The (010) surface of BeZnSe2 [Pmc21] (6.6 Å film) was studied in LDA, where its ionization energy equals 5.96 eV. Within r²SCAN+rVV10, a 2D sheet of Sn2PtS6 [R-3] (layer count 1) is found to have an ionization energy of 7.02 eV. The (10-10) surface of MgZn2O3 [P-3m1] (7.8 Å film) was studied in LDA, where its ionization energy equals 5.93 eV. Within r2SCAN, the (010) surface of GaAlBAs3 [Imm2] (11.3 Å film) is found to have an ionization energy of 4.89 eV. the cesium hexachloroselenate(110) surface [Fm-3m] (14.5 Å thick film) was studied in HSE12s, where its ionization energy equals 7.26 eV. Within HSE03, the PdTl2F6(110) surface [Fm-3m] (6.0 Å thick film) is found to have an ionization energy of 8.26 eV. the RbNaZnS2(001) surface [C2/c] (10.6 Å thick film) was studied in r2SCAN, where its ionization energy equals 4.62 eV. Within r²SCAN+SOC, the K2PdS2(010) surface [Cmc2_1] (22.9 Å thick film) is found to have an ionization energy of 3.19 eV. Within PBEsol, the B4CO4(110) surface [I-4] (16.1 Å thick film) is found to have an ionization energy of 6.94 eV. Within SCAN, the (110) surface of GaTaO4 [C2/m] (7.2 Å film) is found to have an ionization energy of 7.38 eV. Within r2SCAN, a (11-20) film of Cs3K2AuAs2 (about 9 Å thick (on the ordered crystal's own axes), with In for the outermost Au) is found to have an ionization energy of 2.45 eV. Within N12-SX, the (001) facet of low cristobalite (silica) (7.0 Å thick film) is found to have an ionization energy of 9.25 eV. In experiments on SiO2 (amorphous), the ionisation energy is 9.4 eV. The (110) surface of CaYAuGe [F-43m] (5.0 Å film) was studied in LDA, where its ionization energy equals 3.07 eV. Within PBEsol, a 2D sheet of YFeF6 is found to have an ionization energy of 7.95 eV. Within PBEsol, the rubidium triiodide(001) surface [Pnma] (14.7 Å thick film) is found to have an ionization energy of 6.02 eV. the Ga2SiSe(110) surface [I-42d] (4.0 Å thick film) was studied in PBEsol, where its ionization energy equals 5.32 eV.